When Y8Si3Te4Se [No. 166] is calculated with r2SCAN+rVV10, the lightness (L*) is 65, the CIELAB red-green coordinate a* is 2, the b* is 3 and the CIELAB chroma C* is 4.
We ran r²SCAN on WMgO4 [No. 15] (remark: elastically unstable) and found that its stiffness matrix element C11 is 287 GPa, its stiffness matrix element C12 is 37.9 GPa, its stiffness matrix element C13 is 101 GPa, its stiffness matrix element C22 is 85.3 GPa, its stiffness matrix element C23 is 51.1 GPa and its stiffness matrix element C33 is 254 GPa.
When Ni9ZnAs2 [I4/mmm] is calculated with r²SCAN, the largest spin magnetic moment in an atom-centered sphere is 0.76 μ_B.
When Zn2Au3Ba2 [No. 63] is calculated with r²SCAN, the real dielectric function ε_1(633 nm) is -7.0 and the dielectric loss factor ε″ at 633 nm wavelength is 11.
We ran r²SCAN on InAu3Ba2Ge4 [No. 115] and found that its ρλ figure of merit along the worst transport axis is 49.5 ×10⁻¹⁶ Ω m².
We ran HSE06 on Li3Ni3O3F5 [Cm] and found that its theoretical minimum vertical gap between the valence and conduction bands is 2.26 eV.
We ran r²SCAN on BaSr3Cu [Pm-3m] and found that its real dielectric function ε_1(633 nm) is -7.8 and its dielectric loss factor ε″ at 633 nm wavelength is 9.1.
When Pd2CaAs2 [No. 129] is calculated with r²SCAN, the real dielectric function ε_1(633 nm) is -8.9 and the dielectric loss factor ε″ at 633 nm wavelength is 9.5.
When CuRe2N4H12O8 [No. 2] is calculated with r2SCAN+rVV10, the m(Cu) is 0.65 μ_B.
When LiO3 [Imm2] is calculated with r²SCAN, the O 2p orbital occupancy per atom is 4.0 and the VBM-referenced center of mass of the occupied O 2p partial DOS is -4.02 eV.
We ran r2SCAN+rVV10 on Ga4BiSb2Te [I-42m] and found that its E_form is -0.09 eV/atom.
When AuPt3B [No. 12] is calculated with r²SCAN, the real dielectric function ε_1(633 nm) is -9.0 and the dielectric loss factor ε″ at 633 nm wavelength is 17.
When GaCo4Zr [No. 216] is calculated with r²SCAN, the average volume per atom is 13.2 Å^3/atom.
We ran r²SCAN on Al6MoNb [No. 123] and found that its interband imaginary permittivity ε″ at 0.5 eV is 24, its interband imaginary permittivity ε″ at 0.75 eV is 23, its interband imaginary permittivity ε″ at 1 eV is 15, its interband imaginary permittivity ε″ at 1.25 eV is 10, its interband imaginary permittivity ε″ at 1.5 eV is 11 and its interband imaginary permittivity ε″ at 2 eV is 26.
We ran r2SCAN+rVV10 on C13H11NO [No. 2] and found that its E_form is -0.10 eV/atom.
When Li2ThSnCl8 [P-1] is calculated with r2SCAN+rVV10, the m_h at 4° to [001] is 0.98 mₑ, the hole mass 21° off [1−10] is 6.2 mₑ and the hole mass 19° off [110] is 26 mₑ.